DFT results

Task: estimate the HSE06 result for rhombohedral LiCa₂AgBr₆ in R3, No. 146 (on the lattice of LiCa2AgCl6).
Answer: calculated bandgap energy 5.0 eV

Q: What does PBEsol give for orthorhombic TaTiRu₃ in Cmcm, No. 63?
A: The average DOS within approximately ±0.2 eV of the Fermi level is 0.489 states/eV per atom, the Voigt–Reuss–Hill shear modulus is 103.4 GPa, the modulus of elasticity (Hill average) is 273.1 GPa, the VRH Poisson's ratio is 0.320, the longitudinal wave speed cL in a polycrystal is 5.711 km/s and the shear sound speed (polycrystalline) is 2.937 km/s.